Relaxed structures from a DFT study of Si2Cl6 adsorbed on Si-terminated NiSi2(111) precovered with 5.2 CO per nm²

They can include metastable forms and reference structures, such as a clean host or a free molecule. Learned potentials proposed many of the starting structures, and made any amorphous part.

A slab (C6Ni36O6Si72), relaxed in rev-vdW-DF2 with the first 54 atoms held:
120
Lattice="11.5344 0 0 -5.7672 9.9891 0 0 0 27.5" pbc="T T F"
Si 0 2.22 6
Si 3.845 2.22 6
Si 7.69 2.22 6
Si -1.922 5.55 6
Si 1.922 5.55 6
Si 5.767 5.55 6
Si -3.845 8.879 6
Si 0 8.879 6
Si 3.845 8.879 6
Ni 1.922 1.11 6.785
Ni 5.767 1.11 6.785
Ni 9.612 1.11 6.785
Ni 0 4.44 6.785
Ni 3.845 4.44 6.785
Ni 7.69 4.44 6.785
Ni -1.922 7.769 6.785
Ni 1.922 7.769 6.785
Ni 5.767 7.769 6.785
Si 0 0 7.57
Si 3.845 0 7.57
Si 7.69 0 7.57
Si -1.922 3.33 7.57
Si 1.922 3.33 7.57
Si 5.767 3.33 7.57
Si -3.845 6.659 7.57
Si 0 6.659 7.57
Si 3.845 6.659 7.57
Si 1.922 1.11 9.139
Si 5.767 1.11 9.139
Si 9.612 1.11 9.139
Si 0 4.44 9.139
Si 3.845 4.44 9.139
Si 7.69 4.44 9.139
Si -1.922 7.769 9.139
Si 1.922 7.769 9.139
Si 5.767 7.769 9.139
Ni 0 0 9.924
Ni 3.845 0 9.924
Ni 7.69 0 9.924
Ni -1.922 3.33 9.924
Ni 1.922 3.33 9.924
Ni 5.767 3.33 9.924
Ni -3.845 6.659 9.924
Ni 0 6.659 9.924
Ni 3.845 6.659 9.924
Si 0 2.22 10.709
Si 3.845 2.22 10.709
Si 7.69 2.22 10.709
Si -1.922 5.55 10.709
Si 1.922 5.55 10.709
Si 5.767 5.55 10.709
Si -3.845 8.879 10.709
Si 0 8.879 10.709
Si 3.845 8.879 10.709
Si -1.902 3.327 12.264
Si 1.948 3.295 12.276
Si 5.777 3.296 12.28
Si 0.031 6.639 12.265
Si 3.871 6.635 12.271
Si -3.839 6.66 12.284
Si -1.888 9.937 12.293
Si -5.743 9.973 12.276
Si 1.971 9.967 12.276
Ni 0.009 2.2 13.044
Ni 7.716 2.21 13.037
Ni 1.946 5.526 13.049
Ni -1.904 5.553 13.035
Ni 3.858 2.155 13.071
Ni 5.777 5.516 13.054
Ni 0.074 8.837 13.076
Ni 3.891 8.837 13.097
Ni -3.847 8.879 13.128
Si 5.813 1.077 13.832
Si 9.627 1.091 13.826
Si 0.012 4.433 13.788
Si 3.855 4.391 13.807
Si 7.727 4.432 13.811
Si -1.887 7.757 13.823
Si 1.92 1.117 13.919
Si 1.984 7.717 13.893
Si 5.795 7.707 13.932
Si 3.933 2.106 15.438
Si -0.006 2.285 15.405
Si 7.73 2.288 15.397
Si 1.943 5.545 15.426
Si 5.784 5.455 15.425
Si -1.865 5.552 15.405
Si 0.167 8.791 15.441
Si 3.91 8.911 15.446
Si -3.82 8.922 15.485
Ni 5.865 1.052 16.138
Ni 9.637 1.128 16.142
Ni 3.865 4.318 16.088
Ni 0.022 4.473 16.087
Ni 7.736 4.462 16.116
Ni -1.869 7.799 16.112
Ni 1.91 1.13 16.343
Ni 2.071 7.712 16.327
Ni 5.818 7.696 16.348
Si 1.923 3.37 16.841
Si -3.735 6.622 16.847
Si -0.038 0.113 16.926
Si 3.918 6.495 16.863
Si -1.737 9.928 16.916
Si 7.754 0.122 16.958
Si -1.888 3.347 16.963
Si 5.839 3.285 16.976
Si 0.003 6.627 17.003
C 2.728 0.657 18.128
C 2.087 8.611 18.129
C 5.752 8.616 18.123
C 1.609 3.67 18.629
C 3.961 5.949 18.632
C -3.456 6.512 18.667
O 2.46 0.773 19.274
O 2.173 8.276 19.261
O 5.743 8.333 19.275
O 4.041 5.67 19.747
O 1.447 3.772 19.766
O -3.281 6.415 19.801

A slab (C6Ni36O6Si72), relaxed in rev-vdW-DF2 with the first 54 atoms held:
120
Lattice="11.5344 0 0 -5.7672 9.9891 0 0 0 27.5" pbc="T T F"
Si 0 2.22 6
Si 3.845 2.22 6
Si 7.69 2.22 6
Si -1.922 5.55 6
Si 1.922 5.55 6
Si 5.767 5.55 6
Si -3.845 8.879 6
Si 0 8.879 6
Si 3.845 8.879 6
Ni 1.922 1.11 6.785
Ni 5.767 1.11 6.785
Ni 9.612 1.11 6.785
Ni 0 4.44 6.785
Ni 3.845 4.44 6.785
Ni 7.69 4.44 6.785
Ni -1.922 7.769 6.785
Ni 1.922 7.769 6.785
Ni 5.767 7.769 6.785
Si 0 0 7.57
Si 3.845 0 7.57
Si 7.69 0 7.57
Si -1.922 3.33 7.57
Si 1.922 3.33 7.57
Si 5.767 3.33 7.57
Si -3.845 6.659 7.57
Si 0 6.659 7.57
Si 3.845 6.659 7.57
Si 1.922 1.11 9.139
Si 5.767 1.11 9.139
Si 9.612 1.11 9.139
Si 0 4.44 9.139
Si 3.845 4.44 9.139
Si 7.69 4.44 9.139
Si -1.922 7.769 9.139
Si 1.922 7.769 9.139
Si 5.767 7.769 9.139
Ni 0 0 9.924
Ni 3.845 0 9.924
Ni 7.69 0 9.924
Ni -1.922 3.33 9.924
Ni 1.922 3.33 9.924
Ni 5.767 3.33 9.924
Ni -3.845 6.659 9.924
Ni 0 6.659 9.924
Ni 3.845 6.659 9.924
Si 0 2.22 10.709
Si 3.845 2.22 10.709
Si 7.69 2.22 10.709
Si -1.922 5.55 10.709
Si 1.922 5.55 10.709
Si 5.767 5.55 10.709
Si -3.845 8.879 10.709
Si 0 8.879 10.709
Si 3.845 8.879 10.709
Si -1.897 3.32 12.268
Si 1.947 3.291 12.282
Si 5.774 3.305 12.284
Si 0.035 6.631 12.265
Si 3.864 6.636 12.273
Si -3.821 6.658 12.285
Si -1.872 9.949 12.285
Si -5.744 9.97 12.282
Si 1.953 9.981 12.271
Ni 7.709 2.224 13.044
Ni -1.894 5.541 13.041
Ni 0.012 2.189 13.058
Ni 3.86 2.164 13.092
Ni 1.95 5.52 13.054
Ni 5.783 5.53 13.053
Ni 0.07 8.831 13.082
Ni -3.815 8.891 13.085
Ni 3.858 8.854 13.062
Si 5.814 1.074 13.839
Si 9.618 1.095 13.823
Si 0.021 4.418 13.808
Si 3.866 4.403 13.82
Si 7.729 4.441 13.825
Si -1.882 7.746 13.832
Si 5.793 7.75 13.825
Si 1.923 1.109 13.938
Si 1.98 7.709 13.893
Si -0.006 2.214 15.447
Si 7.722 2.301 15.411
Si -1.834 5.516 15.417
Si 1.951 5.52 15.439
Si 5.803 5.479 15.419
Si 0.176 8.778 15.446
Si 3.858 8.889 15.421
Si 3.934 2.116 15.466
Si -3.742 8.878 15.45
Ni 5.859 1.047 16.142
Ni 9.617 1.108 16.128
Ni 3.892 4.343 16.105
Ni 0.045 4.409 16.11
Ni 7.741 4.484 16.139
Ni -1.831 7.754 16.135
Ni 5.822 7.761 16.107
Ni 2.064 7.679 16.342
Ni 1.915 1.086 16.375
Si 1.954 3.341 16.849
Si 3.985 6.55 16.84
Si -3.767 6.659 16.835
Si 7.748 0.095 16.949
Si -1.725 9.894 16.925
Si 5.733 9.956 16.855
Si -1.894 3.329 16.971
Si 5.849 3.292 16.994
Si 0.019 6.58 17.009
C 2.737 0.603 18.136
C 2.073 8.596 18.136
C 4.2 6.184 18.633
C -3.954 6.897 18.646
C 1.798 3.672 18.652
C 5.369 9.87 18.659
O 2.489 0.724 19.29
O 2.14 8.272 19.274
O 1.729 3.827 19.793
O 4.323 5.994 19.765
O 7.455 7.044 19.787
O 5.193 9.769 19.794

A slab (C6Ni36O6Si72), relaxed in rev-vdW-DF2 with the first 54 atoms held:
120
Lattice="11.5344 0 0 -5.7672 9.9891 0 0 0 27.5" pbc="T T F"
Si 0 2.22 6
Si 3.845 2.22 6
Si 7.69 2.22 6
Si -1.922 5.55 6
Si 1.922 5.55 6
Si 5.767 5.55 6
Si -3.845 8.879 6
Si 0 8.879 6
Si 3.845 8.879 6
Ni 1.922 1.11 6.785
Ni 5.767 1.11 6.785
Ni 9.612 1.11 6.785
Ni 0 4.44 6.785
Ni 3.845 4.44 6.785
Ni 7.69 4.44 6.785
Ni -1.922 7.769 6.785
Ni 1.922 7.769 6.785
Ni 5.767 7.769 6.785
Si 0 0 7.57
Si 3.845 0 7.57
Si 7.69 0 7.57
Si -1.922 3.33 7.57
Si 1.922 3.33 7.57
Si 5.767 3.33 7.57
Si -3.845 6.659 7.57
Si 0 6.659 7.57
Si 3.845 6.659 7.57
Si 1.922 1.11 9.139
Si 5.767 1.11 9.139
Si 9.612 1.11 9.139
Si 0 4.44 9.139
Si 3.845 4.44 9.139
Si 7.69 4.44 9.139
Si -1.922 7.769 9.139
Si 1.922 7.769 9.139
Si 5.767 7.769 9.139
Ni 0 0 9.924
Ni 3.845 0 9.924
Ni 7.69 0 9.924
Ni -1.922 3.33 9.924
Ni 1.922 3.33 9.924
Ni 5.767 3.33 9.924
Ni -3.845 6.659 9.924
Ni 0 6.659 9.924
Ni 3.845 6.659 9.924
Si 0 2.22 10.709
Si 3.845 2.22 10.709
Si 7.69 2.22 10.709
Si -1.922 5.55 10.709
Si 1.922 5.55 10.709
Si 5.767 5.55 10.709
Si -3.845 8.879 10.709
Si 0 8.879 10.709
Si 3.845 8.879 10.709
Si 7.756 0.006 12.272
Si -1.897 3.313 12.273
Si 1.961 3.293 12.288
Si 5.788 3.309 12.278
Si 0.054 6.635 12.272
Si 3.877 6.64 12.284
Si -3.841 6.655 12.278
Si -5.752 9.987 12.284
Si -1.88 9.97 12.279
Ni -1.896 5.535 13.003
Ni -3.849 8.893 13.043
Ni 0.114 8.861 13.031
Ni 0.028 2.213 13.071
Ni 3.886 2.175 13.072
Ni 7.711 2.22 13.073
Ni 1.956 5.514 13.057
Ni 5.789 5.523 13.06
Ni 3.886 8.849 13.116
Si -1.883 7.779 13.657
Si 0.015 4.432 13.84
Si 3.882 4.389 13.848
Si 7.732 4.447 13.843
Si 1.955 1.108 13.924
Si 5.806 1.078 13.886
Si 9.639 1.104 13.852
Si 1.996 7.715 13.921
Si 5.826 7.739 13.906
Si 7.67 2.268 15.446
Si 1.984 5.511 15.44
Si 5.809 5.494 15.447
Si -1.893 5.599 15.354
Si 0.186 8.816 15.367
Si -3.827 8.911 15.446
Si 3.946 2.091 15.498
Si 0.043 2.203 15.465
Si 3.899 8.907 15.487
Ni -1.847 7.852 15.855
Ni 3.9 4.349 16.125
Ni 0 4.495 16.144
Ni 9.644 1.148 16.152
Ni 7.75 4.499 16.166
Ni 5.835 7.728 16.219
Ni 5.846 0.973 16.253
Ni 1.922 1.116 16.309
Ni 1.995 7.663 16.384
Si -1.894 3.357 16.846
Si 1.95 3.35 16.837
Si 3.957 6.557 16.888
Si 7.797 0.093 16.965
Si 5.838 3.3 17.009
Si -3.658 6.72 16.974
Si -0.069 6.672 17
Si 5.749 9.951 17.015
Si -1.389 9.562 17.414
C -1.482 7.698 17.824
C 2.775 0.557 18.01
C 2.004 8.581 18.158
O -2.628 7.084 18.356
C 1.655 3.662 18.625
C -1.831 3.482 18.68
C 4.021 6.129 18.682
O 2.507 0.82 19.143
O 2.049 8.291 19.305
O 1.495 3.881 19.747
O -1.773 3.589 19.827
O 4.068 5.877 19.806

A slab (C6Ni36O6Si72), relaxed in rev-vdW-DF2 with the first 54 atoms held:
120
Lattice="11.5344 0 0 -5.7672 9.9891 0 0 0 27.5" pbc="T T F"
Si 0 2.22 6
Si 3.845 2.22 6
Si 7.69 2.22 6
Si -1.922 5.55 6
Si 1.922 5.55 6
Si 5.767 5.55 6
Si -3.845 8.879 6
Si 0 8.879 6
Si 3.845 8.879 6
Ni 1.922 1.11 6.785
Ni 5.767 1.11 6.785
Ni 9.612 1.11 6.785
Ni 0 4.44 6.785
Ni 3.845 4.44 6.785
Ni 7.69 4.44 6.785
Ni -1.922 7.769 6.785
Ni 1.922 7.769 6.785
Ni 5.767 7.769 6.785
Si 0 0 7.57
Si 3.845 0 7.57
Si 7.69 0 7.57
Si -1.922 3.33 7.57
Si 1.922 3.33 7.57
Si 5.767 3.33 7.57
Si -3.845 6.659 7.57
Si 0 6.659 7.57
Si 3.845 6.659 7.57
Si 1.922 1.11 9.139
Si 5.767 1.11 9.139
Si 9.612 1.11 9.139
Si 0 4.44 9.139
Si 3.845 4.44 9.139
Si 7.69 4.44 9.139
Si -1.922 7.769 9.139
Si 1.922 7.769 9.139
Si 5.767 7.769 9.139
Ni 0 0 9.924
Ni 3.845 0 9.924
Ni 7.69 0 9.924
Ni -1.922 3.33 9.924
Ni 1.922 3.33 9.924
Ni 5.767 3.33 9.924
Ni -3.845 6.659 9.924
Ni 0 6.659 9.924
Ni 3.845 6.659 9.924
Si 0 2.22 10.709
Si 3.845 2.22 10.709
Si 7.69 2.22 10.709
Si -1.922 5.55 10.709
Si 1.922 5.55 10.709
Si 5.767 5.55 10.709
Si -3.845 8.879 10.709
Si 0 8.879 10.709
Si 3.845 8.879 10.709
Si -1.884 3.329 12.278
Si 1.942 3.298 12.28
Si 5.797 3.31 12.259
Si -3.819 6.638 12.273
Si 3.857 6.643 12.268
Si 0.029 6.651 12.277
Si -5.74 9.944 12.294
Si -1.879 9.951 12.291
Si 1.957 9.985 12.273
Ni 0.02 2.175 13.048
Ni 3.885 2.193 13.04
Ni 7.727 2.23 13.037
Ni 1.938 5.53 13.044
Ni 5.778 5.521 13.026
Ni -1.886 5.564 13.095
Ni -3.796 8.838 13.099
Ni 3.852 8.845 13.087
Ni 0.062 8.854 13.093
Si 1.958 1.09 13.835
Si 5.818 1.11 13.814
Si 9.627 1.089 13.84
Si 0.026 4.396 13.822
Si 3.86 4.412 13.798
Si 7.715 4.446 13.823
Si 5.783 7.729 13.842
Si 1.963 7.721 13.933
Si -1.862 7.763 13.955
Si -0.002 2.139 15.436
Si 3.908 2.19 15.412
Si 7.737 2.317 15.402
Si 1.941 5.511 15.421
Si 5.748 5.462 15.377
Si -1.909 5.534 15.473
Si -3.86 8.799 15.472
Si 0.106 8.896 15.461
Si 3.859 8.904 15.466
Ni 1.964 1.047 16.122
Ni 5.842 1.127 16.108
Ni 9.618 1.108 16.149
Ni 0.028 4.371 16.103
Ni 3.835 4.377 16.096
Ni 7.708 4.488 16.146
Ni 5.743 7.713 16.141
Ni 1.966 7.692 16.367
Ni -1.809 7.791 16.37
Si 3.907 0.054 16.846
Si 1.937 3.258 16.828
Si 7.728 0.141 16.925
Si 0.048 6.546 16.895
Si 3.91 6.564 16.884
Si 7.586 6.607 16.931
Si -1.915 3.314 16.981
Si 5.801 3.335 16.979
Si 5.781 9.96 17.005
C -2.688 7.358 18.146
C 1.926 8.665 18.136
C 4.12 0.431 18.634
C 2.104 3.316 18.652
C 0.149 6.005 18.657
C 3.913 6.181 18.685
O -2.476 7.562 19.295
O 1.883 8.379 19.287
O 4.245 0.636 19.762
O 2.207 3.347 19.805
O 0.203 5.741 19.778
O 3.897 5.955 19.817

A slab (C6Cl6Ni36O6Si74), relaxed in rev-vdW-DF2 with the first 54 atoms held:
128
Lattice="11.5344 0 0 -5.7672 9.9891 0 0 0 30" pbc="T T F"
Si 0 2.22 6
Si 3.845 2.22 6
Si 7.69 2.22 6
Si -1.922 5.55 6
Si 1.922 5.55 6
Si 5.767 5.55 6
Si -3.845 8.879 6
Si 0 8.879 6
Si 3.845 8.879 6
Ni 1.922 1.11 6.785
Ni 5.767 1.11 6.785
Ni 9.612 1.11 6.785
Ni 0 4.44 6.785
Ni 3.845 4.44 6.785
Ni 7.69 4.44 6.785
Ni -1.922 7.769 6.785
Ni 1.922 7.769 6.785
Ni 5.767 7.769 6.785
Si 0 0 7.57
Si 3.845 0 7.57
Si 7.69 0 7.57
Si -1.922 3.33 7.57
Si 1.922 3.33 7.57
Si 5.767 3.33 7.57
Si -3.845 6.659 7.57
Si 0 6.659 7.57
Si 3.845 6.659 7.57
Si 1.922 1.11 9.139
Si 5.767 1.11 9.139
Si 9.612 1.11 9.139
Si 0 4.44 9.139
Si 3.845 4.44 9.139
Si 7.69 4.44 9.139
Si -1.922 7.769 9.139
Si 1.922 7.769 9.139
Si 5.767 7.769 9.139
Ni 0 0 9.924
Ni 3.845 0 9.924
Ni 7.69 0 9.924
Ni -1.922 3.33 9.924
Ni 1.922 3.33 9.924
Ni 5.767 3.33 9.924
Ni -3.845 6.659 9.924
Ni 0 6.659 9.924
Ni 3.845 6.659 9.924
Si 0 2.22 10.709
Si 3.845 2.22 10.709
Si 7.69 2.22 10.709
Si -1.922 5.55 10.709
Si 1.922 5.55 10.709
Si 5.767 5.55 10.709
Si -3.845 8.879 10.709
Si 0 8.879 10.709
Si 3.845 8.879 10.709
Si -1.845 3.331 12.277
Si 1.939 3.338 12.277
Si 5.799 3.326 12.275
Si -3.809 6.624 12.291
Si 0.021 6.643 12.276
Si 3.868 6.617 12.298
Si -5.726 9.962 12.286
Si -1.92 9.985 12.275
Si 1.974 9.966 12.269
Ni 3.839 2.237 13.043
Ni 7.781 2.213 12.988
Ni 3.878 8.841 13.041
Ni 0.027 8.875 12.996
Ni 0.064 2.191 13.1
Ni -1.878 5.529 13.116
Ni 1.921 5.538 13.116
Ni 5.803 5.518 13.088
Ni -3.814 8.84 13.054
Si 5.805 1.129 13.653
Si 9.673 1.076 13.832
Si 1.933 7.77 13.843
Si 1.988 1.065 13.903
Si 0.022 4.403 13.947
Si 3.865 4.443 13.93
Si 7.729 4.41 13.891
Si 5.804 7.732 13.862
Si -1.872 7.766 13.854
Si 7.81 2.168 15.301
Si 0.034 8.973 15.336
Si 3.859 2.269 15.438
Si -3.789 8.803 15.446
Si 3.899 8.847 15.416
Si 0.097 2.194 15.495
Si 5.854 5.445 15.509
Si -1.875 5.58 15.515
Si 1.88 5.55 15.504
Ni 5.823 1.216 15.856
Ni 9.662 1.045 16.147
Ni 5.814 7.712 16.15
Ni 2.017 1.026 16.222
Ni 7.773 4.324 16.237
Ni -1.844 7.815 16.174
Ni 1.916 7.847 16.154
Ni 3.813 4.478 16.305
Ni 0.021 4.393 16.38
Si 3.848 6.711 16.831
Si 9.646 3.228 16.901
Si -5.699 9.922 16.882
Si 4.053 0.055 16.989
Si 7.664 0.057 17.011
Si 1.972 3.204 17.023
Si -3.786 6.632 17.006
Si 0.046 6.821 16.957
Si 6.3 2.928 17.39
C 6.223 1.07 17.809
C 4.74 3.958 17.998
C 0.046 5.355 18.17
O 5.088 0.451 18.368
C 3.754 7.038 18.641
C 9.593 2.831 18.702
C 5.564 9.925 18.701
O 4.539 4.314 19.121
O 0.031 5.045 19.311
O 9.61 2.585 19.828
O 3.719 7.278 19.768
O 5.352 9.935 19.837
Cl -2.928 8.55 19.864
Cl 2.663 1.855 20.471
Cl 0.819 8.567 20.542
Cl 6.449 1.899 21.118
Si 3.32 0.058 21.203
Si 5.652 0.073 21.591
Cl -3.435 9.658 22.954
Cl 0.211 9.722 23.586

A slab (C6Cl6Ni36O6Si74), relaxed in rev-vdW-DF2 with the first 54 atoms held:
128
Lattice="11.5344 0 0 -5.7672 9.9891 0 0 0 30" pbc="T T F"
Si 0 2.22 6
Si 3.845 2.22 6
Si 7.69 2.22 6
Si -1.922 5.55 6
Si 1.922 5.55 6
Si 5.767 5.55 6
Si -3.845 8.879 6
Si 0 8.879 6
Si 3.845 8.879 6
Ni 1.922 1.11 6.785
Ni 5.767 1.11 6.785
Ni 9.612 1.11 6.785
Ni 0 4.44 6.785
Ni 3.845 4.44 6.785
Ni 7.69 4.44 6.785
Ni -1.922 7.769 6.785
Ni 1.922 7.769 6.785
Ni 5.767 7.769 6.785
Si 0 0 7.57
Si 3.845 0 7.57
Si 7.69 0 7.57
Si -1.922 3.33 7.57
Si 1.922 3.33 7.57
Si 5.767 3.33 7.57
Si -3.845 6.659 7.57
Si 0 6.659 7.57
Si 3.845 6.659 7.57
Si 1.922 1.11 9.139
Si 5.767 1.11 9.139
Si 9.612 1.11 9.139
Si 0 4.44 9.139
Si 3.845 4.44 9.139
Si 7.69 4.44 9.139
Si -1.922 7.769 9.139
Si 1.922 7.769 9.139
Si 5.767 7.769 9.139
Ni 0 0 9.924
Ni 3.845 0 9.924
Ni 7.69 0 9.924
Ni -1.922 3.33 9.924
Ni 1.922 3.33 9.924
Ni 5.767 3.33 9.924
Ni -3.845 6.659 9.924
Ni 0 6.659 9.924
Ni 3.845 6.659 9.924
Si 0 2.22 10.709
Si 3.845 2.22 10.709
Si 7.69 2.22 10.709
Si -1.922 5.55 10.709
Si 1.922 5.55 10.709
Si 5.767 5.55 10.709
Si -3.845 8.879 10.709
Si 0 8.879 10.709
Si 3.845 8.879 10.709
Si -1.853 3.33 12.278
Si 1.947 3.337 12.278
Si 5.799 3.327 12.277
Si -3.815 6.636 12.285
Si 0.023 6.643 12.28
Si 3.883 6.628 12.292
Si -5.726 9.962 12.287
Si -1.915 9.985 12.279
Si 1.971 9.966 12.274
Ni 3.843 2.237 13.049
Ni 7.777 2.213 12.992
Ni 0.028 8.869 13.006
Ni 0.065 2.189 13.087
Ni -1.895 5.539 13.093
Ni 1.948 5.546 13.077
Ni 5.81 5.522 13.092
Ni -3.812 8.849 13.062
Ni 3.878 8.849 13.056
Si 5.803 1.123 13.664
Si 9.674 1.085 13.842
Si 0.032 4.421 13.848
Si 1.99 1.072 13.914
Si 3.876 4.443 13.926
Si 7.729 4.409 13.895
Si 5.808 7.737 13.873
Si -1.874 7.767 13.862
Si 1.934 7.765 13.855
Si 7.8 2.162 15.313
Si 0.03 8.944 15.365
Si 3.899 8.857 15.436
Si 0.103 2.192 15.472
Si 3.853 2.268 15.458
Si 1.946 5.533 15.474
Si 5.866 5.455 15.518
Si -1.92 5.555 15.496
Si -3.783 8.813 15.459
Ni 5.815 1.196 15.867
Ni 0.032 4.421 16.14
Ni 2.011 1.044 16.233
Ni 9.667 1.065 16.161
Ni 5.82 7.723 16.163
Ni -1.846 7.797 16.185
Ni 1.915 7.836 16.165
Ni 7.767 4.311 16.252
Ni 3.844 4.475 16.305
Si 3.857 6.71 16.84
Si -1.835 3.268 16.872
Si 0.044 6.677 16.854
Si -5.698 9.937 16.897
Si 4.044 0.049 17.006
Si 7.67 0.057 17.017
Si 1.92 3.276 17.022
Si -3.782 6.628 17.019
Si 6.301 2.916 17.408
C 6.222 1.061 17.818
C 4.747 3.967 17.995
O 5.092 0.444 18.384
C 0.002 6.244 18.64
C -1.71 3.133 18.701
C 3.724 7.026 18.651
C 5.548 9.954 18.713
O 4.546 4.356 19.109
O -1.614 3.043 19.849
O -0.023 5.982 19.765
O 3.645 7.279 19.774
O 5.359 9.971 19.854
Cl -2.713 8.57 20.013
Cl 2.635 1.882 20.405
Cl 1.138 9.055 20.72
Cl 6.35 2.355 21.078
Si 3.438 0.192 21.243
Si 5.754 0.482 21.654
Cl -3.28 9.829 23.023
Cl 6.07 0.304 23.672

A slab (C6Cl6Ni36O6Si74), relaxed in rev-vdW-DF2 with the first 54 atoms held:
128
Lattice="11.5344 0 0 -5.7672 9.9891 0 0 0 30" pbc="T T F"
Si 0 2.22 6
Si 3.845 2.22 6
Si 7.69 2.22 6
Si -1.922 5.55 6
Si 1.922 5.55 6
Si 5.767 5.55 6
Si -3.845 8.879 6
Si 0 8.879 6
Si 3.845 8.879 6
Ni 1.922 1.11 6.785
Ni 5.767 1.11 6.785
Ni 9.612 1.11 6.785
Ni 0 4.44 6.785
Ni 3.845 4.44 6.785
Ni 7.69 4.44 6.785
Ni -1.922 7.769 6.785
Ni 1.922 7.769 6.785
Ni 5.767 7.769 6.785
Si 0 0 7.57
Si 3.845 0 7.57
Si 7.69 0 7.57
Si -1.922 3.33 7.57
Si 1.922 3.33 7.57
Si 5.767 3.33 7.57
Si -3.845 6.659 7.57
Si 0 6.659 7.57
Si 3.845 6.659 7.57
Si 1.922 1.11 9.139
Si 5.767 1.11 9.139
Si 9.612 1.11 9.139
Si 0 4.44 9.139
Si 3.845 4.44 9.139
Si 7.69 4.44 9.139
Si -1.922 7.769 9.139
Si 1.922 7.769 9.139
Si 5.767 7.769 9.139
Ni 0 0 9.924
Ni 3.845 0 9.924
Ni 7.69 0 9.924
Ni -1.922 3.33 9.924
Ni 1.922 3.33 9.924
Ni 5.767 3.33 9.924
Ni -3.845 6.659 9.924
Ni 0 6.659 9.924
Ni 3.845 6.659 9.924
Si 0 2.22 10.709
Si 3.845 2.22 10.709
Si 7.69 2.22 10.709
Si -1.922 5.55 10.709
Si 1.922 5.55 10.709
Si 5.767 5.55 10.709
Si -3.845 8.879 10.709
Si 0 8.879 10.709
Si 3.845 8.879 10.709
Si -1.899 3.324 12.269
Si 1.948 3.293 12.281
Si 5.775 3.301 12.283
Si 0.035 6.635 12.266
Si 3.864 6.634 12.273
Si -3.824 6.658 12.285
Si -1.873 9.948 12.286
Si -5.744 9.973 12.281
Si 1.955 9.98 12.272
Ni 7.711 2.221 13.044
Ni -1.896 5.547 13.043
Ni 5.781 5.524 13.049
Ni 0.012 2.194 13.053
Ni 3.858 2.162 13.092
Ni 1.95 5.521 13.055
Ni 0.07 8.834 13.086
Ni -3.818 8.891 13.086
Ni 3.862 8.852 13.061
Si 5.814 1.075 13.847
Si 9.622 1.094 13.823
Si 0.018 4.423 13.807
Si 3.864 4.399 13.824
Si 7.729 4.44 13.824
Si 5.795 7.742 13.824
Si -1.883 7.752 13.838
Si 1.918 1.11 13.937
Si 1.98 7.711 13.895
Si -0.011 2.235 15.437
Si 7.722 2.297 15.411
Si -1.842 5.533 15.421
Si 1.95 5.523 15.442
Si 5.799 5.47 15.412
Si 3.865 8.888 15.418
Si 3.928 2.106 15.465
Si 0.177 8.782 15.456
Si -3.755 8.885 15.454
Ni 9.62 1.108 16.128
Ni 3.886 4.331 16.11
Ni 0.038 4.429 16.109
Ni 7.74 4.481 16.136
Ni 5.822 7.747 16.105
Ni -1.838 7.771 16.142
Ni 5.856 1.049 16.155
Ni 2.075 7.682 16.341
Ni 1.891 1.092 16.368
Si 3.983 6.537 16.839
Si -3.77 6.658 16.837
Si 1.946 3.346 16.854
Si 5.716 9.957 16.855
Si 7.747 0.103 16.959
Si -1.891 3.334 16.961
Si 5.851 3.296 16.99
Si 0.019 6.598 17.019
Si -1.734 9.908 16.953
C 2.683 0.616 18.125
C 2.142 8.596 18.124
C 1.679 3.678 18.644
C 4.219 6.171 18.632
C 5.47 9.615 18.649
C -3.888 6.848 18.659
O 2.407 0.724 19.275
O 2.295 8.276 19.257
O 1.534 3.827 19.78
O 4.385 5.975 19.758
O -3.98 6.965 19.806
O 5.371 9.365 19.771
Cl 8.619 1.782 20.044
Cl -0.631 9.251 20.31
Cl 4.814 2.62 20.496
Si 5.465 0.927 21.462
Si 7.758 1.22 21.829
Cl 2.865 9.499 22.523
Cl 4.469 0.721 23.235
Cl 8.014 2.735 23.183
